Calculated properties

According to r2SCAN+rVV10 shifted to the HSE06 gap, C2H12F6N2O6P2U2 (P-1, no. 2) has a refractive index at long wavelengths of 1.62, an electronic permittivity of 2.62, a refractive index at 589 nm of 1.63, a birefringence at long wavelengths of 0.059, a birefringence at 589 nm of 0.063 and a Abbe number of 55.

According to r2SCAN shifted to the HSE06 gap, KNaCdO2 (C2/c) has a refractive index at long wavelengths of 1.81, an electronic permittivity of 3.28, a refractive index at 589 nm of 1.91, a birefringence at long wavelengths of 0.083, a birefringence at 589 nm of 0.073 and an onset of direct absorption at 1 per μm of 2.58 eV.

At the r2SCAN+rVV10 shifted to the HSE06 gap level, Ba5Se4S (Immm) shows a refractive index at long wavelengths of 2.17, an electronic permittivity of 4.73, a refractive index at 589 nm of 2.30, a birefringence at long wavelengths of 0.001, a birefringence at 589 nm of 0.001 and a Abbe number of 11.

At the r2SCAN shifted to the HSE06 gap level, Gd1 O6 Pt1 Sb1 (P312, no. 149) shows a refractive index at long wavelengths of 2.09, an electronic permittivity of 4.38, a refractive index at 589 nm of 2.14, a birefringence at long wavelengths of 0.116, a birefringence at 589 nm of 0.128 and a Abbe number of 30.

According to r2SCAN+rVV10 shifted to the HSE06 gap, ordered Rb0.25K0.75TlBr2 (R-3m, no. 166) has a refractive index at long wavelengths of 1.88, an electronic permittivity of 3.52, a refractive index at 589 nm of 1.94, a birefringence at long wavelengths of 0.006, a birefringence at 589 nm of 0.007 and a Abbe number of 21.

According to r2SCAN+rVV10 shifted to the HSE06 gap, AuGaI3Br (P1) has a refractive index at long wavelengths of 2.11, an electronic permittivity of 4.47, a refractive index at 589 nm of 2.21, a birefringence at long wavelengths of 0.206, a birefringence at 589 nm of 0.225 and a Abbe number of 16.

According to r2SCAN+rVV10 shifted to the HSE06 gap, Br6 Li2 Sn1 (R-3, no. 148) has a refractive index at long wavelengths of 1.98, an electronic permittivity of 3.91, a refractive index at 589 nm of 2.06, a birefringence at long wavelengths of 0.021, a birefringence at 589 nm of 0.022 and a Abbe number of 15.

At the r2SCAN shifted to the HSE06 gap level, Ag1 O3 Te1 (P2_1/c, no. 14) shows a refractive index at long wavelengths of 2.08, an electronic permittivity of 4.35, a refractive index at 589 nm of 2.17, a birefringence at long wavelengths of 0.094, a birefringence at 589 nm of 0.118 and a Abbe number of 17.

At the r2SCAN+rVV10 shifted to the HSE06 gap level, Ba1 Cu1 Sc1 Se2 Te1 (Cmcm, no. 63) shows a refractive index at long wavelengths of 2.80, an electronic permittivity of 7.84, a refractive index at 589 nm of 3.34, a birefringence at long wavelengths of 0.244, a birefringence at 589 nm of 0.607 and an onset of direct absorption at 1 per μm of 2.03 eV.

According to r2SCAN+rVV10 shifted to the HSE06 gap, At3 Ir1 (C2/m, no. 12) has a refractive index at long wavelengths of 2.97, an electronic permittivity of 8.81, a refractive index at 589 nm of 3.81, a birefringence at long wavelengths of 0.187, a birefringence at 589 nm of 0.376 and an onset of direct absorption at 1 per μm of 1.96 eV.

At the r2SCAN shifted to the HSE06 gap level, NZP-type CaZr4(PO4)6 shows a refractive index at long wavelengths of 1.66, an electronic permittivity of 2.74, a refractive index at 589 nm of 1.67, a birefringence at long wavelengths of 0.008, a birefringence at 589 nm of 0.008 and a Abbe number of 49.

According to r2SCAN+rVV10 shifted to the HSE06 gap, C18H26MgN8O10S2 (P-1, no. 2) has a refractive index at long wavelengths of 1.72, an electronic permittivity of 2.95, a refractive index at 589 nm of 1.75, a birefringence at long wavelengths of 0.314, a birefringence at 589 nm of 0.348 and a Abbe number of 26.

At the r2SCAN shifted to the HSE06 gap level, Ba2 Li2 Np1 S5 (C2/m, no. 12) shows a refractive index at long wavelengths of 2.21, an electronic permittivity of 4.86, a refractive index at 589 nm of 2.31, a birefringence at long wavelengths of 0.141, a birefringence at 589 nm of 0.170 and an onset of direct absorption at 1 per μm of 2.75 eV.

According to r2SCAN+U shifted to the HSE06 gap, F8 Hf1 V2 (C2/m, no. 12) has a refractive index at long wavelengths of 1.56, an electronic permittivity of 2.44, a refractive index at 589 nm of 1.58, a birefringence at long wavelengths of 0.047, a birefringence at 589 nm of 0.054 and a Abbe number of 39.

At the r2SCAN shifted to the HSE06 gap level, baddeleyite-type TiO2 (P2_1/c, no. 14) shows a refractive index at long wavelengths of 2.46, an electronic permittivity of 6.04, a refractive index at 589 nm of 2.56, a birefringence at long wavelengths of 0.119, a birefringence at 589 nm of 0.142 and a Abbe number of 20. As measured, TiO2 (phase not stated) has a refractive index of 2.58. As measured, TiO2 (rutile, P42/mnm) has an electronic permittivity of 7.33 (low temperature) and a size of the birefringence of 0.287 (mean value).

At the r2SCAN+rVV10 shifted to the HSE06 gap level, As1 Cl6 Cs1 Hg1 (P312, no. 149) shows a refractive index at long wavelengths of 1.89, an electronic permittivity of 3.57, a refractive index at 589 nm of 1.96, a birefringence at long wavelengths of 0.020, a birefringence at 589 nm of 0.027 and a Abbe number of 18.